First-principles data

formula & space group & functional & remark & magnetic moment [Bohr magnetons per atom] \\
\hline
La$_{4}$CuAu$_{2}$As$_{8}$ & P2, #3 & DFT (r2SCAN) & - & 0.0 \\
KNa3 & P63/mmc & DFT (r2SCAN) & - & 0.0 \\
LaPdNH$_{2}$ & P4/mmm, #123 & DFT (r2SCAN) & - & 0.0 \\
Au$_{3}$Sn & P6$_{3}$/mmc, #194 & r²SCAN+rVV10 & - & 0.0 \\
Lu$_{3}$Zr$_{3}$Ni$_{2}$ & Amm2, #38 & DFT (r2SCAN) & - & 0.2 \\
Na2LuBiTe4 & R-3m & r²SCAN+rVV10 & - & 0.0 \\
BaLa$_{12}$Sn$_{2}$MoO$_{24}$ & P$\bar{1}$, #2 & DFT (r2SCAN) & the magnetic order is undecided & 0.1 \\
AgAl$_{5}$Se$_{5}$S$_{3}$ & P$\bar{4}$3m, #215 & hybrid DFT (HSE06) & - & 0.0 \\
Zn4SeS3 & R3m & hybrid DFT (HSE06) & - & 0.0 \\
Lu$_{3}$SiC & Cmcm, #63 & DFT (r2SCAN) & the magnetic order is undecided & 0.2 \\
tritin tetroxide (Sn$_{3}$O$_{4}$) & P2$_{1}$/c, #14 & DFT (r2SCAN) & - & 0.0 \\
Sr$_{4}$HfV$_{3}$O$_{12}$ & Pnnm, #58 & r²SCAN+U & - & 0.1 \\
Ti$_{3}$Sn$_{2}$C$_{2}$ & P$\bar{3}$m1, #164 & DFT (r2SCAN) & - & 0.0 \\
TiTa$_{8}$N & P4/nmm, #129 & DFT (r2SCAN) & - & 0.0 \\
Cs3AuI2 & P4/mmm & r²SCAN+rVV10 & - & 0.0 \\
Pd8Au7In3 & Cmmm & vdW-DF-cx & - & 0.0 \\
In$_{3}$AsTe$_{3}$ & Cm, #8 & r²SCAN+rVV10 & - & 0.0 \\
thorium titanate (ThTi$_{2}$O$_{6}$) & C2/m, #12 & DFT (r2SCAN) & - & 0.0 \\
Cu$_{2}$CdSnSe$_{3}$S & Cm, #8 & DFT (r2SCAN) & - & 0.0 \\
AcRh$_{2}$Ge$_{2}$ & P4/nmm, #129 & DFT (r2SCAN) & - & 0.0 \\
Zr32Au14C16PS & P21/m & DFT (r2SCAN) & - & 0.0 \\
TiTa2B6 & P6/mmm & DFT (r2SCAN) & - & 0.0 \\
V$_{3}$W$_{2}$Bi$_{2}$ & I4/mmm, #139 & DFT (r2SCAN) & - & 0.0 \\
La$_{3}$AlBr$_{3}$ & I4$_{1}$32, #214 & r²SCAN+rVV10 & - & 0.0 \\